DFT results

XeF2 adsorbed on β-Si3N4(0001) with 6.0 F and 6.0 NH per nm², coverage 0.67 per nm², reacted: split into Xe (unbound) and 2 × F (on Si), 2 Xe-F bonds opened by HSE06-D3//r2SCAN+rVV10 (remark: not checked against measurements; other products may be lower) -> reactive adsorption energy from the gas (negative if exothermic) -0.43 eV
GaEt3 adsorbed on Si0.5Ge0.5(100)-(2×1), with one Cl on each dimer atom, coverage 0.82 per nm², reacted: split into GaC4H10Cl (with Cl from the surface, on Cl) and C2H5 (on Ge), 1 Ga-C bond opened by HSE06-D3//r2SCAN+rVV10 (remark: not checked against measurements; one random arrangement of the alloy; other products may be lower) -> reactive adsorption energy from the gas (negative if exothermic) -1.63 eV
ZrCl4 adsorbate on non-crystalline SiO2 with an areal density of 4.1 Si-CH3 groups per nm², coverage 0.69 per nm², reacted: split into ZrCl3 (on O) and Cl (on Si), 1 Zr-Cl bond opened by RPBE-D3//r2SCAN+rVV10 (remark: not checked against measurements; one small patch, and a learned potential made the glass; other products may be lower) -> reactive adsorption energy from the gas (negative if exothermic) -1.47 eV
F2/Si(100)-(2×1)-F (one F bonded to each dimer atom), coverage 0.85 per nm², reacted: split into 2 × F (on Si), 1 F-F bond opened by r2SCAN+rVV10 (remark: not checked against measurements; other products may be lower) -> reactive adsorption energy from the gas (negative if exothermic) -8.54 eV
Si2H6 adsorbed on the clean Ru(0001) surface, coverage 0.99 per nm², reacted: split into Si2H2 (on Ru) and 4 × H (on Ru), 4 Si-H bonds opened by rev-vdW-DF2 (remark: the same calculation in r2SCAN+rVV10 missed its lab check) -> reactive adsorption energy from the gas (negative if exothermic) -5.52 eV
SiH2 adsorbed on the clean W(110) surface, coverage 0.88 per nm², reacted: split into Si (on W) and 2 × H (on W), 2 Si-H bonds opened by r2SCAN+rVV10 (remark: this method missed its lab check; other products may be lower) -> reactive adsorption energy from the gas (negative if exothermic) -5.69 eV
BuSH adsorbed on bare RuAl(110), coverage 1.00 per nm², reacted: split into C4H9S (on Ru) and H (on Ru), 1 S-H bond opened by rev-vdW-DF2 (remark: the same calculation in r2SCAN+rVV10 missed its lab check; other products may be lower) -> reactive adsorption energy from the gas (negative if exothermic) -3.03 eV
HF adsorbed on amorphous Al2O3 with 7.2 F per nm², coverage 0.90 per nm², reacted: split into F (on Al) and H (on O), 1 F-H bond opened by r2SCAN+rVV10 (remark: not checked against measurements; one small patch, and a learned potential made the glass; the surface is metastable, as it has a lower form; other products may be lower) -> reactive adsorption energy from the gas (negative if exothermic) -1.89 eV
ClF3 adsorbed on a freestanding MoS2 monolayer with one S vacancy per 16 top-layer S sites, coverage 0.72 per nm², reacted: split into F2Cl (unbound) and F (on Mo), 1 Cl-F bond opened by HSE06-D3//r2SCAN+rVV10 (remark: not checked against measurements; other products may be lower) -> reactive adsorption energy from the gas (negative if exothermic) -3.81 eV
Zr(NMe2)4 adsorbed on bare monoclinic ZrO2(-111), coverage 0.75 per nm², reacted: split into ZrC6H18N3 (on O and Zr) and C2H6N (on Zr), 1 Zr-N bond opened by ωB97M-V//r2SCAN+rVV10 (remark: not checked against measurements; other products may be lower) -> reactive adsorption energy from the gas (negative if exothermic) -4.29 eV
SiH3(NMe2) adsorbed on bare TiN(111), ending in Ti, coverage 1.08 per nm², reacted: split into SiC2H6N (on Ti) and 3 × H (on Ti), 2 Si-H and 1 C-H bonds opened by r2SCAN+rVV10 (remark: this method missed its lab check; the slab's magnetism is unchecked; the slab's magnetism is probably much exaggerated; other products may be lower) -> reactive adsorption energy from the gas (negative if exothermic) -6.51 eV
CCl4 adsorbed on bare Cu(111), coverage 1.14 per nm², reacted: split into CCl2 (on Cu) and 2 × Cl (on Cu), 2 C-Cl bonds opened by r2SCAN+rVV10 (remark: this method missed its lab check; other products may be lower) -> reactive adsorption energy from the gas (negative if exothermic) -1.85 eV
InMe3 adsorbed on fluorinated monoclinic HfO2(-111), with 18.3 F per nm², coverage 0.76 per nm², reacted: split into InC2H6 (on F) and CH3 (on Hf), 1 In-C bond opened by rev-vdW-DF2//r2SCAN+rVV10 (remark: not checked against measurements; the surface is metastable, as it has a lower form; other products may be lower) -> reactive adsorption energy from the gas (negative if exothermic) -1.38 eV
Cl2 adsorbed on Mo(110), with half a layer of O in threefold hollows (2×1), coverage 0.89 per nm², reacted: split into 2 × Cl (on Mo), 1 Cl-Cl bond opened by vdW-DF2 (remark: not checked against measurements) -> reactive adsorption energy from the gas (negative if exothermic) -4.32 eV
SiH3Cl adsorbed on bare cubic TaN(100), distorted, coverage 0.65 per nm², reacted: split into SiH2 (on N and Ta), H (on Ta) and Cl (on Ta), 1 Si-H and 1 Si-Cl bonds opened by r2SCAN+rVV10 (remark: this method missed its lab check; the thin slab distorts; the surface is metastable, as it has a lower form; other products may be lower) -> reactive adsorption energy from the gas (negative if exothermic) -2.63 eV
TMGa precursor adsorbed on a bare (10-10)-oriented GaN substrate, coverage 1.01 per nm², reacted: split into GaCH3 (on Ga and N) and 2 × CH3 (on Ga), 2 Ga-C bonds opened by ωB97M-V//r2SCAN+rVV10 (remark: not checked against measurements; other products may be lower) -> reactive adsorption energy from the gas (negative if exothermic) -2.76 eV